Computed values

formula	case	functional	remark	nuclear quadrupole coupling constant C_Q of ¹⁷O [MHz]
InGaZnO4 (amorphous)	O atom (bonded to 2 In, 1 Ga and 1 Zn at 1.93 to 2.34 Å), quenched structure 1, no defects	r²SCAN with semicore states	such values missed their lab check; a learned potential made the glass	4.82